## Cu$_{26}$OTe$_{20}$ in Pm
r2SCAN results
total magnetic moment per atom: 0.00 μB per atom

## BaLa$_3$LuSi$_3$O$_{13}$ in P2$_1$
r2SCAN results
total magnetic moment per atom: 0.00 μB per atom

## La$_4$COBr$_2$ in P$\bar{3}$m1
r2SCAN results
remark: the magnetic order is undecided
total magnetic moment per atom: 0.07 μB per atom

## Sn3Ge4Si in Pmn21
r²SCAN+rVV10 results
total magnetic moment per atom: 0.00 μB per atom

## Ta$_4$CN$_3$ in P$\bar{6}$m2
r2SCAN results
total magnetic moment per atom: 0.00 μB per atom

## NbPo3 in Cmcm
r²SCAN+rVV10 results
total magnetic moment per atom: 0.00 μB per atom

## SrBi2O4 in C2/m
HSE06+D3 results
total magnetic moment per atom: 0.00 μB per atom

## Ti$_2$WB$_4$ in Imm2
r2SCAN results
total magnetic moment per atom: 0.00 μB per atom

## LiB in P6$_3$/mmc
r2SCAN results
total magnetic moment per atom: 0.00 μB per atom

## Hf3As4 in I-43d
HSE06 results
total magnetic moment per atom: 0.00 μB per atom

## Zn4In15GaO4N16 in P1
r²SCAN+rVV10 results
total magnetic moment per atom: 0.00 μB per atom

## GaAlTiO$_5$ in Amm2
r2SCAN results
total magnetic moment per atom: 0.00 μB per atom